Calculations on clean In$_{0.5}$Ga$_{0.5}$As(110) with adsorbed GeH$_4$ (intact molecule, surface coverage 0.69 nm^-2) with r2SCAN+rVV10 (remark: the alloy is an ordered stand-in) yield a Bader net charge on the adsorbed molecule or its fragments of 0.01 e and a change in vacuum level on adsorption of -0.24 eV.
Calculations on an extra Ag atom in amorphous silicon oxycarbide with 9% C and no H (charge +1, mean over cells' lowest sites) with r2SCAN (remark: this method missed its lab check; the glass is a bond-switching model) yield a distance from Ag to its nearest neighbor of 2.38 Å.
With HSE06, we obtain for a Si atom (bonded to 4 O at 1.59 to 1.83 Å; 2.3 Å from the defect's centre; 2.2 Å into the amorphous SiO2 from the interface) at an O vacancy (charge +2; 3.1 Å into the amorphous SiO2 from the interface) in a stack of amorphous Al2O3 on amorphous SiO2 (remark: one small model of the interface; atoms move off their sites) a Si IAO charge (ground state) of 1.82 e.
Calculations on the Al-P bond-breaking step in wet etching of AlP (modeled by the Al(OH)$_2$(H$_2$O)-PH$_2$ cluster) by liquid water (extra explicit H2O: 3, medium: pure water, reaction: hydrolysis) with ωB97M-V/SMD//B3LYP-D4 (remark: this method missed its lab check; the change with temperature is unreliable; the metal has fewer neighbors than in many solids, so may react far more easily than its film; the metal may hold too few waters; ωB97M-V's barriers on metals are below measured ones) yield a Gibbs free energy of activation ΔG‡ at 80 °C for the greatest climb from the reactants or any previously reached minimum of 48.2 kJ/mol, a common logarithm of the transition-state theory (TST) rate per bond per second in pure water at 80 °C of 5.7, a Gibbs free energy of activation ΔG‡ at 160 °C for the greatest climb from the reactants or any previously reached minimum of 57.7 kJ/mol and a common logarithm of the transition-state theory (TST) rate per bond per second in pure water at 160 °C of 6.0.